{"formula": "Si0.5Ge0.5(100)-(2×1) with one F per dimer atom", "case": "etch step (*Si)2(*SiF)GeF + F(g) → (*Si)2GeF2 + *SiF• (F• breaking the Ge-Si dimer bond, from the Ge side), initial bond lengths at one Ge site: Ge–F 1.74 Å, Ge–Si 2.40, 2.41, 2.46 Å, cell area 1.22 nm²", "xc": "r2SCAN+rVV10", "remark": "one random arrangement of the alloy", "zero-point vibrational energy correction to the reaction energy, separated reactants to product [eV]": 0.04}
{"formula": "bare (0001) surface of α-Al2O3", "case": "etch step (*Br)2(*O)3AlBr → the surface without it + AlBr3(g) (AlBr3 leaving; once the site has reacted with 3 HBr), periodic slab with a lateral area of 1.37 nm²", "xc": "r2SCAN+rVV10", "remark": "other bonds change too", "zero-point correction to the reaction energy (to the separated products) [eV]": 0.00}
{"formula": "Ru(0001) + 1.0 F nm⁻² (terrace)", "case": "etch step *RuF4 + *F → RuF5(g) (the Ru is an adatom, and takes F from the terrace), lateral cell area of 1.01 nm²", "xc": "r2SCAN+rVV10", "remark": "other bonds change too; the open-shell product is less sure", "ZPE(separated products) − ZPE(reactants) [eV]": 0.02}
{"formula": "clean Si(001)-(2×1) surface with Sb as the topmost atomic layer", "case": "reaction Sn (adatom) + Sb (top layer) → Sn (top layer) + Sb (adatom) (an adatom's exchange into the top layer), 2.36 nm² slab cell", "xc": "r2SCAN+rVV10", "remark": "the path was followed in a higher electronic state", "difference in zero-point energy between products and reactants (products minus reactants) [eV]": 0.01}
{"formula": "amorphous Al3O3N network", "case": "reaction Al-O + H2O → Al-OH + H-O of one molecule with one Al-O bond, one representative 1.72 Å bond, attacked Al coordinated by 3 O and 1 N, leaving O by 3 Al at 109° and 144° to that bond", "xc": "r2SCAN+rVV10", "remark": "a learned potential made the glass; other bonds change too; the attacked bond doesn't fully break; includes a lasting rearrangement of the glass", "change in zero-point energy on reaction (from the free molecule and the empty glass) [eV]": 0.17}
{"formula": "Ir(111) + 8.8 F nm⁻² (terrace)", "case": "etch step *IrF4 + *F → IrF5(g) (the Ir is an adatom, and takes F from the terrace), lateral cell area of 1.02 nm²", "xc": "r2SCAN+rVV10", "remark": "its electronic state is in doubt; the initial surface has a lower form; the open-shell product is less sure", "ZPE(separated products) − ZPE(reactants) [eV]": -0.02}
{"formula": "Si(100)-(2×1), with one H on each dimer atom", "case": "etch step (*Si)2(*SiH)SiF + H2O2(g) → (*Si)2SiF(OH) + *SiH(OH) (H2O2 breaking the Si-Si dimer bond), 1.18 nm² cell", "xc": "r2SCAN+rVV10", "remark": "other bonds change too", "zero-point vibrational energy correction to the reaction energy, separated reactants to product [eV]": 0.07}
{"formula": "SrTiO3(001) (tetragonal phase, TiO2 termination, no adsorbates)", "case": "etch step F2(g) → F (on 1 O and 1 Ti) + F (on 1 Ti) (F2 breaking its F-F bond), lateral cell area of 1.21 nm²", "xc": "r2SCAN+rVV10", "zero-point vibrational energy correction to the reaction energy, separated reactants to product [eV]": 0.06}